Relaxed structures from a DFT study of P on Al's site in Ga3AlAs4 (P-43m)

They can include metastable forms and reference structures, such as a clean host or a free molecule. Learned potentials proposed many of the starting structures, and made any amorphous part.

A periodic cell (Al5As24Ga18P, charge +2), relaxed in r2SCAN:
48
Lattice="-5.6712 -5.6712 5.6712 -5.6712 5.6712 5.6712 -5.6712 0 -11.3425" pbc="T T T"
As -7.115 1.438 -7.062
Ga -8.51 -2.848 -5.742
Al -5.701 -0.013 -5.645
Ga -8.519 2.845 -5.604
As -9.967 -4.303 -4.302
As -7.127 -1.461 -4.26
As -9.926 1.385 -4.257
As -4.253 1.398 -4.236
Ga -11.274 2.85 -2.858
Ga -11.404 -2.848 -2.841
Ga -2.859 -0.071 -2.846
Ga -8.507 -0.029 -2.832
Ga -5.675 2.804 -2.827
As -12.737 1.439 -1.463
As -9.923 -1.469 -1.449
As -4.308 -1.416 -1.424
As -7.102 1.394 -1.416
As -9.94 4.263 -1.397
Ga -8.517 -2.879 -0.011
Al -11.326 -0.013 -0.044
Al -5.708 -0.014 0.031
P -0.013 -0.003 -0.004
Ga -8.516 2.813 -0.01
As -7.114 -1.471 1.434
As -12.728 -1.42 1.404
As -1.39 -1.371 1.365
As -9.93 1.397 1.399
As -4.296 1.441 1.445
As -7.093 4.263 1.382
Ga -5.629 -2.848 2.823
Ga -14.175 -0.076 2.828
Ga -8.529 -0.028 2.816
Ga -2.847 0.07 2.836
Ga -11.359 2.803 2.809
Ga -5.758 2.851 2.84
As -9.911 -1.459 4.244
As -4.247 -1.411 4.226
As -12.781 1.397 4.218
As -7.105 1.384 4.24
As -7.063 -4.302 4.29
Al -11.334 -0.01 5.63
Ga -8.515 2.847 5.579
Ga -8.526 -2.845 5.722
Al -5.681 -0.002 5.664
As -9.914 1.441 7.043
As -7.115 -1.412 7.099
Ga -8.515 0.068 8.487
As -9.97 -1.369 9.96

A periodic cell (Al5As24Ga18P), relaxed in r2SCAN with forces of up to 0.14 eV/Å left:
48
Lattice="-5.6712 -5.6712 5.6712 -5.6712 5.6712 5.6712 -5.6712 0 -11.3425" pbc="T T T"
Ga -8.489 0.072 -8.488
As -9.865 -1.411 -7.072
As -7.081 1.486 -7.077
Al -5.698 0.008 -5.674
Ga -8.537 -2.869 -5.564
Ga -8.49 2.853 -5.588
As -10.034 -4.34 -4.349
As -12.748 -1.411 -4.203
As -7.075 -1.411 -4.235
As -9.913 1.397 -4.246
Ga -11.237 -2.856 -2.86
Ga -2.869 0.013 -2.871
Ga -8.477 0.001 -2.814
Ga -14.158 0.065 -2.817
Ga -11.256 2.853 -2.823
As -7.073 -4.237 -1.412
As -9.898 -1.401 -1.402
As -4.248 -1.417 -1.415
As -7.08 1.433 -1.402
As -12.75 1.482 -1.409
As -9.897 4.302 -1.411
Ga -8.493 -2.83 0.009
Al -11.344 0.008 -0.016
Al -5.684 -0.029 -0.004
Ga -8.519 2.842 0.004
As -9.952 -4.233 1.394
As -9.925 1.411 1.418
As -4.262 1.387 1.401
As -7.094 4.252 1.41
As -12.758 -1.366 1.453
As -7.078 -1.44 1.458
Ga -11.338 -2.821 2.838
Ga -8.501 0.001 2.842
Ga -14.22 0.114 2.802
Ga -11.329 2.84 2.84
Ga -5.671 2.812 2.809
Ga -5.587 -2.827 2.853
As -7.089 -4.258 4.248
As -9.894 -1.436 4.267
As -7.085 1.41 4.257
As -4.264 4.251 4.257
P -6.42 4.93 4.933
Ga -8.497 -2.83 5.745
Al -11.357 -0.028 5.656
Al -5.676 -0.01 5.665
Ga -8.532 2.806 5.68
As -9.947 1.382 7.084
As -7.088 4.249 7.088

A periodic cell (Al5As24Ga18P, charge -2), relaxed in r2SCAN with forces of up to 0.12 eV/Å left:
48
Lattice="-5.6712 -5.6712 5.6712 -5.6712 5.6712 5.6712 -5.6712 0 -11.3425" pbc="T T T"
As -7.04 1.413 -7.106
Al -5.636 0.019 -5.676
Ga -8.515 2.797 -5.693
Ga -8.531 -2.761 -5.645
P -10.824 5.082 -5.257
As -7.072 -1.361 -4.259
As -9.962 -4.038 -4.181
As -9.943 1.42 -4.244
Ga -5.688 -2.8 -2.829
Ga -11.345 -2.702 -2.772
Ga -8.523 0.015 -2.836
Ga -2.763 0.12 -2.78
Ga -11.388 2.789 -2.797
As -4.24 -1.383 -1.457
As -7.112 -4.236 -1.435
As -12.831 1.4 -1.36
As -7.09 1.43 -1.423
As -9.95 4.265 -1.446
As -9.932 -1.316 -1.343
Ga -8.507 -2.806 -0.009
Al -5.662 -0.007 -0.031
Ga -8.531 2.862 -0.025
Al -11.386 0.039 0.058
As -4.229 1.41 1.329
As -9.912 -4.221 1.42
As -12.824 -1.397 1.415
As -7.094 -1.387 1.402
As -9.947 1.455 1.426
As -7.127 4.291 1.391
Ga -5.726 2.767 2.7
Ga -11.37 -2.804 2.814
Ga -8.538 0 2.811
Ga -2.78 0.033 2.759
Ga -14.285 0.073 2.761
Ga -5.75 -2.845 2.872
As -4.254 4.039 4.127
As -9.953 -1.39 4.236
As -4.231 -1.378 4.202
As -7.105 1.405 4.215
As -6.941 -4.331 4.382
Ga -8.453 -2.844 5.565
Ga -8.553 2.809 5.615
Al -11.368 0.028 5.656
Al -5.67 0.004 5.659
As -7.129 -1.376 7.091
As -9.972 1.439 7.081
As -7.09 4.127 7.069
Ga -8.588 0.004 8.52

A periodic cell (Al5As24Ga18P, charge -1, atomic moments summing to 0.5 μB), relaxed in r2SCAN with forces of up to 0.10 eV/Å left:
48
Lattice="-5.6712 -5.6712 5.6712 -5.6712 5.6712 5.6712 -5.6712 0 -11.3425" pbc="T T T"
As -7.069 1.417 -7.097
Ga -8.531 -2.791 -5.691
Al -5.658 0.008 -5.675
Ga -8.521 2.826 -5.694
P -10.714 5.037 -5.083
As -7.099 -1.39 -4.269
As -9.944 1.423 -4.257
As -9.928 -4.128 -4.19
Ga -11.392 -2.755 -2.817
Ga -5.69 -2.811 -2.843
Ga -8.526 0.014 -2.847
Ga -2.788 0.115 -2.806
Ga -11.379 2.808 -2.815
As -4.256 -1.373 -1.467
As -7.084 -4.233 -1.413
As -9.942 -1.371 -1.402
As -12.798 1.401 -1.384
As -7.1 1.427 -1.426
As -9.947 4.262 -1.435
Ga -8.518 -2.813 -0.016
Al -11.365 0.013 0.028
Al -5.674 0 -0.019
Ga -8.525 2.859 -0.022
As -9.933 -4.222 1.406
As -12.798 -1.402 1.413
As -7.108 -1.392 1.399
As -9.945 1.448 1.409
As -4.253 1.437 1.358
As -7.126 4.294 1.393
Ga -5.735 2.812 2.748
Ga -11.367 -2.815 2.818
Ga -14.21 0.046 2.824
Ga -8.537 0.009 2.808
Ga -2.829 0.055 2.795
Ga -5.76 -2.848 2.859
As -9.943 -1.401 4.23
As -4.256 -1.391 4.205
As -7.104 1.412 4.224
As -4.267 4.16 4.164
As -6.972 -4.333 4.347
Ga -8.466 -2.858 5.566
Ga -8.537 2.848 5.596
Al -11.338 0.017 5.665
Al -5.676 0.005 5.661
As -7.141 -1.386 7.073
As -9.948 1.469 7.071
As -7.107 4.199 7.086
Ga -8.557 0.042 8.494

A periodic cell (Al5As24Ga18P, charge +1, atomic moments summing to 0.5 μB), relaxed in r2SCAN with forces of up to 0.13 eV/Å left:
48
Lattice="-5.6712 -5.6712 5.6712 -5.6712 5.6712 5.6712 -5.6712 0 -11.3425" pbc="T T T"
As -7.103 1.415 -7.081
Ga -8.507 -2.844 -5.711
Al -5.689 -0.01 -5.664
Ga -8.51 2.829 -5.638
As -7.109 -1.44 -4.261
As -9.928 1.393 -4.262
As -4.262 1.409 -4.258
As -9.925 -4.26 -4.25
Ga -2.863 -0.042 -2.852
Ga -11.379 -2.843 -2.835
Ga -8.512 -0.021 -2.839
Ga -11.3 2.836 -2.849
Ga -5.677 2.816 -2.836
As -9.931 -1.439 -1.434
As -4.289 -1.422 -1.426
As -12.749 1.424 -1.445
As -7.101 1.401 -1.424
As -9.933 4.256 -1.409
Ga -8.517 -2.854 -0.01
Al -11.338 -0.007 -0.02
Al -5.698 -0.013 0.006
Ga -8.517 2.815 -0.009
As -12.748 -1.421 1.408
As -7.102 -1.447 1.425
As -9.932 1.402 1.409
As -4.284 1.419 1.421
As -7.1 4.258 1.392
Ga -5.653 -2.85 2.825
Ga -14.173 -0.041 2.834
Ga -8.522 -0.022 2.822
Ga -2.845 0.033 2.824
Ga -11.357 2.815 2.818
Ga -5.73 2.832 2.824
As -7.113 -4.267 4.244
As -9.927 -1.435 4.246
As -4.253 -1.419 4.236
As -12.772 1.409 4.24
As -7.103 1.393 4.242
As -4.272 4.238 4.252
Al -11.346 -0.006 5.649
Ga -8.522 2.831 5.613
Ga -8.53 -2.842 5.693
Al -5.681 -0.005 5.662
P -5.682 5.663 5.665
As -7.106 -1.422 7.088
As -9.925 1.418 7.065
As -7.088 4.248 7.065
Ga -8.516 0.028 8.498

A periodic cell (Al5As24Ga18P, charge -2), relaxed in r2SCAN with forces of up to 0.11 eV/Å left:
48
Lattice="-5.6712 -5.6712 5.6712 -5.6712 5.6712 5.6712 -5.6712 0 -11.3425" pbc="T T T"
As -7.1 -1.409 -9.859
As -7.113 1.342 -7.131
As -10.005 4.262 -6.998
Ga -8.518 2.81 -5.785
Ga -8.581 -2.949 -5.677
Al -5.721 -0.061 -5.739
As -4.318 1.353 -4.358
As -7.132 -1.487 -4.297
As -9.916 1.383 -4.306
As -10.008 -4.304 -4.15
As -12.74 -1.461 -4.224
Ga -2.814 -0.056 -2.936
Ga -8.498 -0.016 -2.875
Ga -11.319 2.775 -2.855
Ga -11.33 -2.796 -2.746
As -7.15 -4.246 -1.471
As -4.228 -1.457 -1.477
As -12.817 1.371 -1.479
As -7.043 1.426 -1.525
As -9.91 -1.37 -1.387
As -9.918 4.174 -1.413
Al -5.643 0.012 -0.11
Ga -8.521 -2.835 0
Al -11.372 0.033 -0.021
Ga -8.439 2.782 -0.022
As -12.764 -1.445 1.343
As -7.054 -1.36 1.308
As -4.237 1.325 1.41
As -9.911 1.407 1.382
As -7.016 4.222 1.355
Ga -5.7 -2.885 2.752
Ga -11.261 -2.765 2.786
Ga -14.184 -0.107 2.817
Ga -8.548 -0.064 2.821
Ga -11.344 2.801 2.8
Ga -5.558 2.839 2.822
Ga -2.943 -0.106 2.902
As -7.769 -3.644 3.675
As -7.061 1.395 4.184
As -9.872 -1.461 4.299
As -4.337 -1.525 4.288
Al -11.337 0.012 5.54
Ga -8.458 2.81 5.622
Al -5.713 -0.034 5.661
P -6.156 -5.219 5.99
Ga -7.853 -3.52 6.067
As -9.908 1.389 7.039
Ga -8.6 -0.132 8.51

A periodic cell (Al5As24Ga18P), relaxed in r2SCAN with forces of up to 0.18 eV/Å left:
48
Lattice="-5.6712 -5.6712 5.6712 -5.6712 5.6712 5.6712 -5.6712 0 -11.3425" pbc="T T T"
As -7.087 1.388 -7.102
Ga -8.504 -2.839 -5.684
Al -5.672 -0.008 -5.681
Ga -8.495 2.808 -5.671
As -7.092 -1.418 -4.265
As -9.928 1.399 -4.267
As -9.891 -4.218 -4.205
Ga -2.867 -0.013 -2.855
Ga -11.358 -2.837 -2.83
Ga -8.517 -0.015 -2.846
Ga -11.323 2.824 -2.84
Ga -5.677 2.828 -2.844
As -7.096 -4.25 -1.41
As -9.942 -1.409 -1.422
As -4.273 -1.428 -1.428
As -12.76 1.412 -1.427
As -7.097 1.406 -1.433
As -9.924 4.25 -1.418
Ga -8.518 -2.826 -0.01
Al -11.35 0 0.003
Al -5.689 -0.014 -0.016
Ga -8.516 2.814 -0.008
As -9.939 -4.25 1.392
As -12.764 -1.424 1.411
As -7.093 -1.425 1.418
As -9.936 1.409 1.419
As -4.276 1.4 1.4
As -7.107 4.254 1.401
Ga -5.675 -2.852 2.828
Ga -14.172 -0.009 2.838
Ga -8.517 -0.015 2.828
Ga -2.842 -0.002 2.809
Ga -11.359 2.826 2.826
Ga -5.706 2.815 2.808
As -7.156 -4.231 4.212
As -9.945 -1.41 4.247
As -4.256 -1.426 4.241
As -7.1 1.398 4.246
As -4.249 4.176 4.225
Ga -8.533 2.811 5.643
Ga -8.54 -2.834 5.669
Al -11.36 0 5.666
Al -5.679 -0.011 5.662
P -5.677 5.662 5.661
As -7.101 -1.428 7.081
As -9.936 1.392 7.087
As -7.108 4.199 7.083
Ga -8.518 -0.011 8.514

A periodic cell (Al11As48Ga36P, charge +2), relaxed in r2SCAN:
96
Lattice="5.6712 11.3425 5.6712 5.6712 5.6712 -11.3425 -5.6712 11.3425 -5.6712" pbc="T T T"
Ga 0.069 14.177 -14.176
As 1.422 15.605 -12.742
Ga 2.825 8.527 -11.286
Al 0.002 11.36 -11.343
Ga 2.852 14.181 -11.334
Al 0.004 17.027 -11.336
Ga 2.831 19.846 -11.349
As 4.252 9.959 -9.93
As 1.418 12.775 -9.928
As -1.41 15.611 -9.931
As 4.251 15.619 -9.929
As 1.417 18.439 -9.931
As 4.256 21.268 -9.942
Ga 2.825 5.749 -8.505
Ga -0.012 8.538 -8.492
Ga 5.607 8.522 -8.508
Ga -2.822 11.418 -8.528
Ga 2.826 11.367 -8.499
Ga 0.018 14.211 -8.514
Ga 5.652 14.179 -8.532
Ga 2.829 17.027 -8.507
Ga 5.665 19.852 -8.511
Ga 2.841 22.686 -8.529
As 4.252 7.103 -7.071
As 1.421 9.94 -7.089
As 7.09 9.909 -7.115
As -1.392 12.774 -7.099
As 4.254 12.775 -7.093
As 1.419 15.621 -7.077
As 7.057 15.607 -7.101
As 4.248 18.443 -7.092
As 1.416 21.282 -7.104
As 7.097 21.257 -7.092
As 4.256 24.122 -7.125
Ga 8.496 14.179 -5.751
Ga 2.859 2.867 -5.694
Al 0.008 5.689 -5.68
Ga 2.837 8.539 -5.66
Al 0.016 11.357 -5.676
Al 5.681 11.356 -5.698
Ga -2.827 14.195 -5.744
Ga 2.833 14.188 -5.676
Al -0.019 17.026 -5.67
Al 5.649 17.025 -5.678
Ga 2.82 19.858 -5.686
Ga -2.828 8.513 -5.613
As 1.423 7.103 -4.263
As -1.39 9.935 -4.258
As 4.274 9.95 -4.261
As -4.296 12.729 -4.305
As 1.421 12.768 -4.263
As 7.113 12.785 -4.272
As -1.436 15.582 -4.26
As 4.247 15.611 -4.263
As 9.962 15.641 -4.302
As 7.056 18.448 -4.257
As 4.227 21.276 -4.253
As 1.408 18.456 -4.239
Ga 0.067 2.857 -2.861
Ga 2.852 5.696 -2.854
Ga 2.843 11.356 -2.851
Ga 0.002 14.174 -2.851
Ga 5.666 14.187 -2.86
Ga -0.071 19.85 -2.856
Ga -2.816 5.668 -2.827
Ga 0.018 8.509 -2.829
Ga 5.675 8.517 -2.848
Ga -2.822 11.288 -2.83
Ga 2.824 17.017 -2.84
As 7.1 15.607 -1.455
As 1.422 4.287 -1.429
As -1.413 7.101 -1.422
As 4.258 7.105 -1.426
As 1.423 9.947 -1.428
As -1.43 12.768 -1.439
As 4.26 12.771 -1.433
As 1.411 15.596 -1.427
As -1.423 18.408 -1.432
As 4.224 18.455 -1.422
As 1.376 21.317 -1.393
Al 0.001 5.692 -0.008
Ga 2.82 8.506 -0.026
Al 0.002 11.347 -0.008
Al 5.674 11.354 -0.031
Ga 2.84 14.179 -0.018
Al 0 17.001 -0.012
As 1.412 7.099 1.405
As 4.251 9.936 1.378
As 1.432 12.772 1.424
As 7.096 12.775 1.376
As 4.258 15.586 1.414
As 1.421 18.41 1.411
Ga 2.814 5.663 2.808
Ga 2.823 11.287 2.814
As 4.292 12.737 4.278
P 5.668 11.346 5.662

A periodic cell (Al11As48Ga36P), relaxed in r2SCAN:
96
Lattice="5.6712 11.3425 5.6712 5.6712 5.6712 -11.3425 -5.6712 11.3425 -5.6712" pbc="T T T"
As 1.266 18.29 -15.744
Ga 0.058 14.185 -14.181
Ga 2.763 17.116 -14.247
As 4.244 12.751 -12.767
As 1.436 15.626 -12.775
As 4.232 18.432 -12.778
As 4.237 24.077 -12.774
Al 5.655 11.325 -11.356
Ga 2.815 14.172 -11.36
Al -0.019 17 -11.361
Al 5.631 16.999 -11.38
Ga 2.828 19.844 -11.353
Al 5.652 22.665 -11.36
Ga 2.845 8.499 -11.277
As 7.038 18.423 -9.972
As 4.282 9.91 -9.901
As 1.401 12.746 -9.94
As 7.071 12.743 -9.939
As -1.429 15.589 -9.937
As 4.237 15.585 -9.943
As 1.401 18.419 -9.945
As 4.245 21.261 -9.928
As 7.079 24.067 -9.932
Ga 5.77 8.441 -8.567
Ga 8.442 16.993 -8.569
Ga 2.839 5.73 -8.511
Ga 2.826 11.324 -8.525
Ga 8.492 11.32 -8.519
Ga -2.842 11.4 -8.5
Ga -0.018 14.163 -8.518
Ga 5.643 14.156 -8.526
Ga 2.817 17.003 -8.528
Ga 5.658 19.833 -8.519
Ga 2.819 22.671 -8.522
Ga 8.509 22.664 -8.502
As 4.275 7.112 -7.103
As 1.403 9.918 -7.098
As 7.08 9.913 -7.095
As 4.233 12.744 -7.099
As -1.435 12.783 -7.065
As 1.405 15.581 -7.108
As 7.055 15.577 -7.106
As 4.24 18.419 -7.103
As 9.889 18.395 -7.121
As 7.096 21.226 -7.086
As 1.405 21.254 -7.099
As 4.252 24.106 -7.126
P 10.563 16.236 -6.449
Ga 2.821 8.491 -5.686
Al -0.021 11.33 -5.687
Al 5.641 11.307 -5.694
Ga 8.445 14.119 -5.688
Ga 2.816 14.163 -5.682
Al -0.026 16.979 -5.699
Al 5.646 16.992 -5.692
Ga 2.82 19.834 -5.685
Al 5.661 22.672 -5.684
Ga -2.84 8.514 -5.611
Ga -2.897 14.112 -5.568
As 1.399 7.075 -4.266
As 4.231 9.91 -4.263
As 1.395 12.748 -4.267
As 7.038 12.714 -4.259
As -1.426 15.585 -4.259
As 4.241 15.583 -4.264
As 9.896 15.567 -4.288
As 1.41 18.385 -4.303
As 7.048 18.42 -4.263
As 4.215 21.267 -4.25
As -1.436 9.956 -4.234
Ga -0.022 8.502 -2.855
Ga 5.657 8.492 -2.853
Ga 2.812 11.331 -2.85
Ga -0.02 19.789 -2.896
Ga 0.062 2.828 -2.824
Ga 2.815 5.653 -2.842
Ga -0.013 14.173 -2.84
Ga 5.655 14.162 -2.849
Ga 2.818 16.999 -2.85
Ga 5.648 19.85 -2.833
As 7.09 15.597 -1.454
As 1.439 4.237 -1.387
As 4.24 7.073 -1.435
As 1.397 9.913 -1.432
As 4.237 12.748 -1.428
As 1.412 15.589 -1.423
As 4.213 18.434 -1.417
As 1.381 21.236 -1.446
Ga 2.813 8.485 -0.025
Al 5.648 11.321 -0.023
Ga 2.822 14.161 -0.01
Ga 8.508 14.179 -0.022
Al 5.656 17.001 -0.008
As 4.233 9.906 1.385
As 7.078 12.749 1.38
As 4.253 15.555 1.427

A periodic cell (Al11As48Ga36P, charge -1, atomic moments summing to 0.5 μB), relaxed in r2SCAN:
96
Lattice="5.6712 11.3425 5.6712 5.6712 5.6712 -11.3425 -5.6712 11.3425 -5.6712" pbc="T T T"
P 0.62 16.367 -16.39
As 1.467 18.483 -15.529
Ga 2.85 17.013 -14.156
Ga 2.835 22.67 -14.177
As 4.25 12.744 -12.757
As 1.416 15.58 -12.753
As 4.287 18.409 -12.722
Al 5.67 11.324 -11.338
Ga 2.834 14.165 -11.336
Al 0.003 16.993 -11.339
Al 5.701 17.006 -11.309
Ga 2.848 19.833 -11.335
As 4.233 9.909 -9.944
As 1.416 12.739 -9.92
As 7.086 12.746 -9.923
As -1.422 15.585 -9.921
As 4.262 15.582 -9.921
As 1.417 18.415 -9.922
As 4.256 21.259 -9.918
As 7.09 24.088 -9.919
Ga 5.648 8.527 -8.501
Ga 2.841 11.323 -8.507
Ga -0.005 14.16 -8.508
Ga 5.684 14.173 -8.496
Ga 2.842 16.998 -8.501
Ga -0.003 19.83 -8.499
Ga 5.685 19.837 -8.505
Ga 2.84 22.663 -8.485
Ga 5.658 25.47 -8.47
As 4.257 7.078 -7.082
As 1.415 9.913 -7.085
As 7.09 9.917 -7.071
As -1.423 12.745 -7.082
As 4.263 12.742 -7.083
As 1.416 15.578 -7.088
As 7.103 15.608 -7.104
As 4.265 18.413 -7.083
As 1.413 21.247 -7.077
As 7.098 21.245 -7.081
As 4.256 24.046 -7.038
As 10.082 18.271 -6.928
Ga 8.581 19.776 -5.769
Ga 2.832 8.493 -5.667
Al -0.004 11.323 -5.664
Al 5.677 11.332 -5.653
Ga -2.849 14.19 -5.69
Ga 2.84 14.16 -5.67
Ga 8.486 14.161 -5.694
Al 0.008 16.994 -5.667
Al 5.689 16.997 -5.663
Ga 2.845 19.832 -5.665
Al 5.684 22.635 -5.651
Ga 2.834 25.489 -5.656
As -1.42 9.911 -4.252
As 1.415 12.745 -4.251
As -1.412 15.581 -4.252
As 4.264 15.577 -4.256
As 1.427 18.404 -4.254
As 7.105 18.445 -4.282
As 1.414 7.072 -4.25
As 4.254 9.912 -4.248
As 7.095 12.742 -4.238
As 9.877 15.514 -4.193
As 4.257 21.245 -4.233
Ga -0.021 19.828 -2.866
Ga 2.821 22.695 -2.853
Ga 2.824 5.654 -2.825
Ga -0.003 8.495 -2.832
Ga 2.836 11.33 -2.825
Ga 0 14.16 -2.821
Ga 5.678 14.165 -2.823
Ga 2.854 16.993 -2.83
Ga 8.493 17.03 -2.845
Ga 5.682 19.815 -2.831
As 1.472 21.179 -1.477
As 1.388 4.237 -1.435
As 4.253 7.069 -1.406
As 1.416 9.91 -1.407
As 4.259 12.744 -1.406
As 1.42 15.586 -1.416
As 7.111 15.578 -1.413
As -1.414 18.411 -1.416
As 4.296 18.377 -1.41
Ga 2.842 8.501 0.015
Al 5.677 11.325 0.017
Ga 2.835 14.167 0.013
Al 0.008 17 0.009
Al 5.688 16.968 0.014
Ga 2.86 19.806 -0.011
As 4.236 9.935 1.43
As 1.441 12.743 1.442
As 7.056 12.773 1.436
As 4.26 15.574 1.425
Ga 2.83 16.988 2.83
Ga 2.915 11.424 2.915
Ga 5.567 14.103 2.91

A periodic cell (Al11As48Ga36P, charge +1, atomic moments summing to 0.6 μB), relaxed in r2SCAN:
96
Lattice="5.6712 11.3425 5.6712 5.6712 5.6712 -11.3425 -5.6712 11.3425 -5.6712" pbc="T T T"
Ga 0.039 14.17 -14.171
As 1.423 15.594 -12.745
Ga 2.835 8.514 -11.305
Al 0.009 11.341 -11.343
Ga -2.819 14.185 -11.348
Ga 2.85 14.173 -11.332
Al 0.012 17.017 -11.332
Ga 2.843 19.842 -11.339
As 4.261 9.939 -9.921
As 1.422 12.756 -9.927
As -1.407 15.6 -9.926
As 4.264 15.601 -9.926
As 1.425 18.433 -9.92
As 4.262 21.262 -9.925
Ga 2.829 5.704 -8.497
Ga 0 8.513 -8.499
Ga 5.644 8.512 -8.495
Ga 2.837 11.35 -8.497
Ga -2.819 11.371 -8.519
Ga 0.014 14.184 -8.511
Ga 5.668 14.17 -8.511
Ga 2.841 17.011 -8.505
Ga 5.679 19.845 -8.504
Ga 0.003 19.85 -8.509
Ga 2.846 22.68 -8.51
As 4.258 7.088 -7.073
As 1.421 9.927 -7.085
As 7.096 9.914 -7.092
As -1.398 12.758 -7.089
As 4.263 12.757 -7.082
As 1.419 15.601 -7.084
As 7.077 15.596 -7.088
As 4.258 18.43 -7.091
As 1.423 21.267 -7.092
As 7.102 21.259 -7.087
As 4.263 24.105 -7.099
Al 0.007 5.669 -5.668
Ga 2.836 8.514 -5.662
P -5.668 11.345 -5.674
Al 0.017 11.346 -5.666
Al 5.684 11.342 -5.674
Ga -2.823 14.18 -5.703
Ga 2.837 14.177 -5.675
Ga 8.5 14.166 -5.708
Al 0.001 17.01 -5.666
Al 5.662 17.012 -5.672
Ga 2.837 19.848 -5.676
Ga -2.82 8.497 -5.64
As 1.421 7.086 -4.254
As -1.397 9.925 -4.254
As 4.265 9.931 -4.258
As 1.427 12.761 -4.251
As 7.103 12.765 -4.253
As -1.417 15.583 -4.253
As 4.256 15.594 -4.256
As 9.92 15.591 -4.251
As 7.078 18.43 -4.254
As 4.253 21.267 -4.253
As -4.244 12.76 -4.244
As 1.425 18.431 -4.248
Ga -0.027 19.833 -2.852
Ga 0.044 2.838 -2.841
Ga -2.821 5.666 -2.828
Ga 2.85 5.678 -2.839
Ga 0.015 8.503 -2.827
Ga -2.817 11.305 -2.822
Ga 2.844 11.34 -2.836
Ga 0.009 14.172 -2.834
Ga 5.673 14.178 -2.84
Ga 2.842 17.008 -2.833
As 1.425 4.266 -1.416
As -1.409 7.089 -1.414
As 4.266 7.086 -1.415
As 1.423 9.931 -1.414
As -1.415 12.758 -1.42
As 4.259 12.76 -1.42
As 1.425 15.592 -1.416
As 7.098 15.595 -1.424
As -1.412 18.414 -1.419
As 4.253 18.432 -1.414
As 1.432 21.252 -1.433
Al 0.009 5.679 0.003
Ga 2.837 8.5 -0.011
Al 0.008 11.342 0.002
Al 5.678 11.342 -0.015
Ga 2.845 14.174 0
Al 0.006 16.998 -0.001
As 1.424 7.091 1.417
As 4.261 9.924 1.399
As 1.431 12.759 1.424
As 7.096 12.757 1.401
As 4.263 15.586 1.425
As 1.422 18.416 1.414
Ga 2.832 5.661 2.827
Ga 2.83 11.302 2.823
As 4.251 12.76 4.25

A periodic cell (Al5As24Ga18P, charge -1, atomic moments summing to 0.5 μB), relaxed in r2SCAN with forces of up to 0.13 eV/Å left:
48
Lattice="-5.6712 -5.6712 5.6712 -5.6712 5.6712 5.6712 -5.6712 0 -11.3425" pbc="T T T"
As -7.067 1.396 -7.128
Al -5.658 0.012 -5.691
Ga -8.495 2.774 -5.678
Ga -8.519 -2.792 -5.647
P -11.312 5.347 -5.622
As -7.074 -1.38 -4.264
As -9.943 1.393 -4.256
As -9.94 -4.153 -4.242
Ga -5.705 2.849 -2.862
Ga -11.337 -2.788 -2.833
Ga -5.688 -2.82 -2.84
Ga -8.526 -0.011 -2.839
Ga -2.818 0.06 -2.818
Ga -11.354 2.774 -2.798
As -7.117 -4.234 -1.426
As -9.956 -1.372 -1.39
As -4.251 -1.409 -1.443
As -12.813 1.4 -1.383
As -7.109 1.428 -1.442
As -9.939 4.258 -1.446
Al -5.679 0.007 -0.05
Ga -8.527 -2.813 -0.013
Al -11.384 0.011 0.026
Ga -8.538 2.834 -0.018
As -4.248 1.396 1.349
As -9.934 -4.234 1.404
As -12.816 -1.409 1.412
As -7.102 -1.379 1.372
As -9.957 1.427 1.417
As -7.132 4.257 1.408
Ga -5.727 -2.802 2.818
Ga -8.542 -0.017 2.81
Ga -2.82 -0.009 2.778
Ga -14.234 0.062 2.798
Ga -5.714 2.772 2.752
As -9.98 -1.392 4.238
As -4.253 -1.403 4.223
As -7.119 1.389 4.22
As -4.268 4.083 4.202
As -7.08 -4.205 4.251
Ga -8.526 -2.814 5.61
Ga -8.579 2.764 5.632
Al -11.398 0.004 5.664
Al -5.696 -0.011 5.657
As -7.135 -1.408 7.091
As -9.997 1.395 7.097
As -7.146 4.075 7.103
Ga -8.573 -0.011 8.53

A periodic cell (Al5As24Ga18P, charge -1, atomic moments summing to 0.5 μB), relaxed in r2SCAN with forces of up to 0.16 eV/Å left:
48
Lattice="-5.6712 -5.6712 5.6712 -5.6712 5.6712 5.6712 -5.6712 0 -11.3425" pbc="T T T"
Ga -8.467 -0.002 -8.535
As -9.896 -1.402 -7.095
As -7.035 1.412 -7.107
Al -11.334 -0.003 -5.667
Al -5.621 0.027 -5.667
Ga -8.484 2.793 -5.681
Ga -8.473 -2.768 -5.632
P -11.119 5.346 -5.464
As -9.873 -4.075 -4.165
As -12.768 -1.402 -4.237
As -7.035 -1.365 -4.243
As -9.915 1.408 -4.241
Ga -5.655 -2.816 -2.823
Ga -11.308 -2.743 -2.782
Ga -8.49 0.008 -2.821
Ga -2.771 0.057 -2.789
Ga -11.347 2.789 -2.8
As -7.068 -4.233 -1.4
As -4.223 -1.407 -1.43
As -9.906 -1.349 -1.35
As -12.787 1.407 -1.368
As -7.073 1.432 -1.411
As -9.925 4.268 -1.44
Ga -8.482 -2.813 0.017
Al -5.648 -0.009 -0.022
Ga -8.519 2.846 -0.012
Al -11.353 0.026 0.05
As -9.892 -4.228 1.434
As -12.795 -1.4 1.424
As -7.059 -1.4 1.42
As -9.921 1.433 1.437
As -4.215 1.388 1.364
As -7.107 4.258 1.413
Ga -5.69 2.767 2.744
Ga -11.347 -2.814 2.828
Ga -8.507 -0.017 2.831
Ga -14.197 0.075 2.827
Ga -5.691 -2.845 2.873
As -7.086 1.395 4.236
As -4.252 4.09 4.178
As -6.986 -4.302 4.338
As -9.926 -1.41 4.26
Ga -8.46 -2.849 5.631
Ga -8.546 2.778 5.645
Al -11.348 -0.005 5.683
As -9.954 1.399 7.109
As -7.127 4.115 7.102
Ga -8.54 -0.012 8.535
